We ran HSE06 on tetragonal Sc₃SiN (P4/mbm) and found that its theoretical band-gap energy is 0.00 eV.
When monoclinic Cd₅ZnSe₄Te₂ (Cm) is calculated with MS1, the theoretical band-gap energy is 0.77 eV.
We ran WC on tetragonal ScPd₂Sb (I4/mmm) and found that its theoretical band-gap energy is 0.00 eV.
We ran HSE06 on BaZn2AgGa (I4mm) and found that its theoretical band-gap energy is 0.00 eV.
When trigonal Hf₂SnS₆ (P3̄m1) (at 0.5 GPa) is calculated with M08-HX, the theoretical band-gap energy is 4.29 eV.
When monoclinic Sn₅Si₇ (Cm) is calculated with PBEsol, the theoretical band-gap energy is 0.00 eV.
We ran HSE06 on LaY3Pd4O10 (Pm) (+2.4% biaxial strain in the (001) plane, other dimensions held) and found that its theoretical band-gap energy is 2.72 eV.
We ran HSE06 on Cd2Zn2STe3 (Pm) (on the lattice of Hg2Zn2STe3) and found that its theoretical band-gap energy is 0.88 eV.
When trigonal Pt₃SeS₃Te₂ (P3m1) (+1.2% biaxial strain in the (0001) plane) is calculated with r²SCAN+D3(BJ), the theoretical band-gap energy is 0.00 eV.
When Ti2Ag (I4/mmm) is calculated with HISS, the theoretical band-gap energy is 0.00 eV.
We ran PBEsol+D3 on cubic AuSnSb (F4̄3m) and found that its theoretical band-gap energy is 0.00 eV.
When BeHg2Te3 (Cmc21) is calculated with B1WC, the theoretical band-gap energy is 1.23 eV.
When rhombohedral ordered Ga₀.₅Al₀.₅P₀.₅As₀.₅ (R3m) (on the lattice of InAlPAs) is calculated with AM05, the theoretical band-gap energy is 0.57 eV.
We ran DD-PBE0+SOC on monoclinic BaSnS₂ (Pm) and found that its theoretical band-gap energy is 1.33 eV. Experiment gives BaSnS2 (monoclinic, P21/c) a band gap of 2.4 eV.
When tetragonal MgBePb₂P₄ (I4̄) is calculated with LDA, the theoretical band-gap energy is 0.21 eV.
We ran HSE06 on orthorhombic IrCu₃Al₂ (Cmmm) and found that its theoretical band-gap energy is 0.00 eV.
When rhombohedral ordered BiSbS₀.₅Te₂.₅ (R3m) is calculated with optB88-vdW, the theoretical band-gap energy is 0.39 eV.
When LiTiPdAl (F-43m) (on the lattice of LiZrPdAl) is calculated with HSE06, the theoretical band-gap energy is 0.88 eV.
When rhombohedral ordered PbGeS₀.₅Te₁.₅ (R3m) (+3.6% biaxial strain in the (0001) plane) is calculated with LDA, the theoretical band-gap energy is 0.27 eV.
We ran DD-RSH-CAM+SOC on monoclinic ordered Rb₀.₇₅K₀.₂₅I₂ (Cm) and found that its theoretical band-gap energy is 1.91 eV.
We ran HISS on Ru4GeSi3 (R3) (at 2 GPa) and found that its theoretical band-gap energy is 0.95 eV.
We ran r2SCAN on tetragonal BeMg₄S₅ (I4̄m2) and found that its theoretical band-gap energy is 3.98 eV.
We ran HSE06 on monoclinic Sc₂GaZr₃N₆ (C2/m) and found that its theoretical band-gap energy is 0.00 eV.
When tetragonal Ba₂Mn₃As₂O₂ (I4̄m2) is calculated with PBEsol, the theoretical band-gap energy is 0.00 eV.